First-principles data

| Crystal | Case | Method | Remark | Binding energy (positive if bound) relative to interstitial H 5.2 Å into the amorphous SiO2 (Fermi level at the VBM of Si0.75Ge0.25) [eV] | Binding energy (positive if bound) relative to interstitial H 5.2 Å into the amorphous SiO2 (Fermi level at mid-gap of Si0.75Ge0.25) [eV] | Binding energy (positive if bound) relative to interstitial H 5.2 Å into the amorphous SiO2 (Fermi level at the CBM of Si0.75Ge0.25) [eV] |
|---|---|---|---|---|---|---|
| Si dangling bond (backed by three O) with added H near the interface of SiO2 on Si0.75Ge0.25(110) strained to Si | d_int = 4.3 Å (in a-SiO₂, from interface #2) | HSE06 | one site in one model; a lower structure may be missing; this method missed its lab check | 2.29 | 3.19 | 3.75 |